Q: What does transition-state theory on optB88-vdW//r2SCAN+rVV10 give for the reaction O-[C3H9Si]* + MoCl5 → O-MoCl4* + [C3H9Si]Cl at a full inhibitor layer of (dimethylamino)trimethylsilane (bound by SiMe3(NMe2) + H* → SiC3H9* + C2H7N; 2.7 per nm²), less one molecule per cell, on a-Al2O3 with an OH site density of 7.2 sites/nm² (1.11 nm² cell, gas at 10 Pa) (remark: not checked against measurements; one patch of a glass that a learned potential made; the slab has a lower form; with estimated vibrations)?
A: The log10(net TOF / s⁻¹) at 250 °C, without competing reactions is -2.2, the log10(net TOF / s⁻¹) at 400 °C, without competing reactions is -0.1 and the log10(net TOF / s⁻¹) at 550 °C, without competing reactions is 0.0.

Q: What does transition-state theory on r2SCAN+rVV10 give for the reaction O-H* + Ru(EtCp)2 → O-Ru(EtCp)* + EtCpH (Ru(EtCp)2 = bis(ethylcyclopentadienyl)ruthenium) at a full inhibitor layer of pivalic acid (bound by tBuCOOH + OH* → C5H9O2* + H2O; 2.8 per nm²) on a-SiO2 with an OH site density of 4.1 sites/nm² (1.45 nm² cell, gas at 10 Pa) (remark: not checked against measurements; one patch of a glass that a learned potential made; the slab has a lower form; with estimated vibrations)?
A: The log10(net TOF / s⁻¹) at 150 °C, without competing reactions is -36.1, the log10(net TOF / s⁻¹) at 250 °C, without competing reactions is -29.9 and the log10(net TOF / s⁻¹) at 350 °C, without competing reactions is -25.6.

Task: estimate the transition-state theory on r2SCAN+rVV10 result for the reaction N-H* + Hf(NMe2)4 → N-Hf(NMe2)3* + HNMe2 (Hf(NMe2)4 = tetrakis(dimethylamido)hafnium) at a full inhibitor layer of bis(dimethylamino)dimethylsilane (bound by SiMe2(NMe2)2 + H* → SiC4H12N* + C2H7N; 2.0 per nm²) on β-Si3N4(0001) with 6.0 × 10¹⁴ cm⁻² OH and 6.0 × 10¹⁴ cm⁻² NH (1.50 nm² cell, gas at 10 Pa) (remark: not checked against measurements; a surface atom is drawn up, over an unknown barrier; from a constrained structure, not a true saddle; other bonds change too; the final products' energy is unknown; the slab has a lower form; with estimated vibrations).
Answer: log10(net TOF / s⁻¹) at 150 °C, without competing reactions -55.7, log10(net TOF / s⁻¹) at 250 °C, without competing reactions -45.6 and log10(net TOF / s⁻¹) at 350 °C, without competing reactions -38.7

Task: estimate the transition-state theory on rev-vdW-DF2//r2SCAN+rVV10 result for the reaction [C4H9S]* + MoCl5 → Cl* + [C4H9S]MoCl4 at a full inhibitor layer of butanethiol (bound by BuSH + OH* → C4H9S* + H2O; 3.3 per nm²) on amorphous HfO2 with 6.7 OH per nm² (1.19 nm² cell, gas at 10 Pa) (remark: not checked against measurements; an unconfirmed saddle; in the adsorbed product the ligand only bridges to the surface; one patch of a glass that a learned potential made; the separated products may be too high; with estimated vibrations).
Answer: log10(net TOF / s⁻¹) at 250 °C, without competing reactions 4.1, log10(net TOF / s⁻¹) at 400 °C, without competing reactions 4.0 and log10(net TOF / s⁻¹) at 550 °C, without competing reactions 3.5

Q: What does transition-state theory on rev-vdW-DF2//r2SCAN+rVV10 give for the reaction [C2H3O2]* + Ru(cymene)(chd) → [C2H3O2]Ru(cymene)* + chd (Ru(cymene)(chd) = (1,3-cyclohexadiene)(p-cymene)ruthenium) at a full inhibitor layer of acetic acid (bound by AcOH → C2H3O2* + ½ H2; 7.6 per nm²) on Ru (0001), bare (1.57 nm² cell, gas at 10 Pa) (remark: not checked against measurements; a spectator ligand has slipped on or left its metal; from a constrained structure, not a true saddle; the constraint may raise the top; with estimated vibrations)?
A: The log10(net TOF / s⁻¹) at 150 °C, without competing reactions is -35.4, the log10(net TOF / s⁻¹) at 250 °C, without competing reactions is -28.9 and the log10(net TOF / s⁻¹) at 350 °C, without competing reactions is -24.5.

Q: What does transition-state theory on r2SCAN+rVV10 give for the reaction [C2F3O2]* + Ru(EtCp)2 → EtCp* + [C2F3O2]Ru(EtCp)* (Ru(EtCp)2 = bis(ethylcyclopentadienyl)ruthenium) at a full inhibitor layer of CF3COOH (bound by CF3COOH → C2O2F3* + ½ H2; 5.6 per nm²), less one molecule per cell, on clean TiN(100) (1.78 nm² cell, gas at 10 Pa) (remark: not checked against measurements; a lower path may exist; from a constrained structure, not a true saddle; the final products' energy is unknown; with estimated vibrations)?
A: The log10(net TOF / s⁻¹) at 150 °C, without competing reactions is -52.0, the log10(net TOF / s⁻¹) at 250 °C, without competing reactions is -42.2 and the log10(net TOF / s⁻¹) at 350 °C, without competing reactions is -35.6.

Q: What does transition-state theory on r2SCAN+rVV10 give for the reaction Mo(NtBu)2(NMe2)2 → Mo(NtBu)(NMe2)2* + NtBu* (Mo(NtBu)2(NMe2)2 = bis(tert-butylimido)bis(dimethylamido)molybdenum) at a full inhibitor layer of acetic acid (bound by AcOH → C2H3O* + O* + ½ H2; 3.9 per nm²) on Mo (110), bare (1.54 nm² cell, gas at 10 Pa) (remark: not checked against measurements; an unconfirmed saddle; the inhibitors move aside, over an unknown barrier; the product can fall back, so it assumes a further step that takes 1 s; with estimated vibrations)?
A: The log10(net TOF / s⁻¹) at 150 °C, without competing reactions is -11.5, the log10(net TOF / s⁻¹) at 250 °C, without competing reactions is -10.6 and the log10(net TOF / s⁻¹) at 350 °C, without competing reactions is -11.4.